1. In3NP2 (P3m1), (11-20) surface, 7.9 Å film: LDA (remark: doubtful: it includes the strain energy of another functional's geometry) E_surf 0.64 J/m2
2. (11-20)-oriented RuIr surface (P-6m2), 5.5 Å film: rVV10 (remark: doubtful: it includes the strain energy of another functional's geometry) E_surf 3.40 J/m2
3. L12 Fe3Ni (Pm-3m), (111) surface, 6.1 Å film: GGA-PBEsol E_surf 2.56 J/m2
4. (010)-oriented TaNbO5 surface (P21/m), 7.7 Å film: GGA-PBEsol E_surf 0.68 J/m2
5. (100)-oriented LaPd2Al2 surface (P4/nmm), 8.8 Å film: revPBE (remark: doubtful: it includes the strain energy of another functional's geometry) E_surf 1.08 J/m2
6. (11-20)-oriented InGaN2 surface (R3m), 6.8 Å film: GGA-PBE E_surf 1.23 J/m2
7. (100)-oriented CaPd2As2 surface (I4/mmm), 4.3 Å film: r²SCAN (remark: doubtful: it includes the strain energy of another functional's geometry) E_surf 0.79 J/m2
8. (100)-oriented Li2ScInO4 surface (I-4m2), 4.2 Å film: SevenNet-0 (machine-learned potential) E_surf 0.68 J/m2
9. (11-20)-oriented Ga2AlBAs4 surface (P3m1), 7.7 Å film: PET-MAD-S 1.6 (machine-learned potential) E_surf 0.51 J/m2
10. (110)-oriented zircon-type YVO4 surface, 10.1 Å film: GGA-PBEsol E_surf 0.81 J/m2
11. (110)-oriented rock-salt BaTe surface, 7.5 Å film: GGA-PBEsol (remark: doubtful: it includes the strain energy of another functional's geometry) E_surf 0.60 J/m2
12. (0001)-oriented W3Mo surface (R-3m), 3.7 Å film: GGA-PBEsol (remark: doubtful: it includes the strain energy of another functional's geometry) E_surf 3.68 J/m2